{"compound": "Li3 Rh1", "space_group": "P6/mmm, No. 191", "method": "r2SCAN+D4", "transport spin polarization (negative if minority spins dominate) [%]": 36, "RMS Fermi velocity v_F,rms [10⁵ m/s]": 7.03, "minimum plasma frequency over all directions [eV]": 3.91, "Drude plasma energy (maximum over directions) [eV]": 6.97, "product of bulk resistivity and electron mean free path [10⁻¹⁶ Ω m²]": 14.3, "best-axis resistivity scaling figure of merit ρ_0 × λ [10⁻¹⁶ Ω m²]": 8.6}
{"compound": "Ba5 Ca3 Nb9 O27", "space_group": "R3, No. 146", "method": "r2SCAN meta-GGA", "transport spin polarization (negative if minority spins dominate) [%]": 0.0}
{"compound": "In1 Mo6 S8", "space_group": "R-3, No. 148", "method": "r2SCAN meta-GGA", "transport spin polarization (negative if minority spins dominate) [%]": 0.0, "minimum plasma frequency over all directions [eV]": 1.44, "intraband plasma frequency maximised over crystal directions [eV]": 1.95, "product of bulk resistivity and electron mean free path [10⁻¹⁶ Ω m²]": 40.9, "best-axis resistivity scaling figure of merit ρ_0 × λ [10⁻¹⁶ Ω m²]": 28.6, "ρλ figure of merit along the least favorable axis [10⁻¹⁶ Ω m²]": 52.2}
{"compound": "Pt2 Sc5", "space_group": "C2/c, No. 15", "method": "r2SCAN meta-GGA", "transport spin polarization (negative if minority spins dominate) [%]": 0.0, "minimum plasma frequency over all directions [eV]": 1.63, "intraband plasma frequency maximised over crystal directions [eV]": 1.91, "product of bulk resistivity and electron mean free path [10⁻¹⁶ Ω m²]": 24.3, "best-axis resistivity scaling figure of merit ρ_0 × λ [10⁻¹⁶ Ω m²]": 22.6, "ρλ figure of merit along the least favorable axis [10⁻¹⁶ Ω m²]": 27.9}
{"compound": "Na2 O9 Re3", "space_group": "P-3m1, No. 164", "method": "r2SCAN meta-GGA", "transport spin polarization (negative if minority spins dominate) [%]": 0.0, "minimum plasma frequency over all directions [eV]": 5.66, "intraband plasma frequency maximised over crystal directions [eV]": 5.90, "product of bulk resistivity and electron mean free path [10⁻¹⁶ Ω m²]": 11.1, "best-axis resistivity scaling figure of merit ρ_0 × λ [10⁻¹⁶ Ω m²]": 10.8, "ρλ figure of merit along the least favorable axis [10⁻¹⁶ Ω m²]": 11.8}
{"compound": "O2 Tl3 Y2", "space_group": "I4/mmm, No. 139", "method": "r2SCAN+rVV10", "transport spin polarization (negative if minority spins dominate) [%]": 0.0, "RMS Fermi velocity v_F,rms [10⁵ m/s]": 9.58, "minimum plasma frequency over all directions [eV]": 0.70, "product of bulk resistivity and electron mean free path [10⁻¹⁶ Ω m²]": 17.8, "best-axis resistivity scaling figure of merit ρ_0 × λ [10⁻¹⁶ Ω m²]": 12.0, "ρλ figure of merit along the least favorable axis [10⁻¹⁶ Ω m²]": 908.3}
{"compound": "H3 K2 Pd1", "space_group": "Immm, No. 71", "method": "r2SCAN+rVV10", "transport spin polarization (negative if minority spins dominate) [%]": 0.0, "RMS Fermi velocity v_F,rms [10⁵ m/s]": 7.33, "minimum plasma frequency over all directions [eV]": 1.02, "product of bulk resistivity and electron mean free path [10⁻¹⁶ Ω m²]": 34.0, "best-axis resistivity scaling figure of merit ρ_0 × λ [10⁻¹⁶ Ω m²]": 15.0, "ρλ figure of merit along the least favorable axis [10⁻¹⁶ Ω m²]": 223.4}
{"compound": "Ni2 P2 Sc1 Ti1", "space_group": "P2_1/m, No. 11", "method": "r2SCAN meta-GGA", "transport spin polarization (negative if minority spins dominate) [%]": 3, "minimum plasma frequency over all directions [eV]": 1.39, "intraband plasma frequency maximised over crystal directions [eV]": 2.09, "product of bulk resistivity and electron mean free path [10⁻¹⁶ Ω m²]": 33.2, "best-axis resistivity scaling figure of merit ρ_0 × λ [10⁻¹⁶ Ω m²]": 26.0, "ρλ figure of merit along the least favorable axis [10⁻¹⁶ Ω m²]": 53.5}